Calculated properties

With SOGGA, we obtain for LaCu2Zn3 (space group P6/mmm) a cell volume per atom of 16.2 Å^3/atom.